Sb2ScBiSe3Te3 (Pm)
functional: MS0
remark: doubtful: it includes the strain energy of another functional's geometry
enthalpy of mixing ΔH_mix from the R3m end members Sb2Sc2Se3Te3 and Sb2Bi2Se3Te3: -7.691 meV/atom

Nb14ZnSn (P4/mmm), point defect Ta_Nb (site 1 of 5), substitution level 1/28
functional: DFT (r2SCAN)
length of lattice vector a: 6.623 Å
unit-cell parameter c: 6.589 Å
average distance from the dopant site to its 8 nearest neighbors: 2.808 Å
lattice volume change on a per-atom basis: 0.075 %

Mn4AlSnC2 (P-6m2)
functional: r²SCAN+rVV10
remark: not the ground state
DOS within ~0.4 eV of E_F: 0.489 states/eV per atom
DOS spin polarization near E_F: -36.21 %
maximum spin magnetic moment on a single atom: 2.659 μB

ordered Rb0.5K2.5P (P3m1), (11-20) facet, 11.3 Å thick
functional: DFT (r2SCAN)
valence band maximum below the vacuum level: 2.24 eV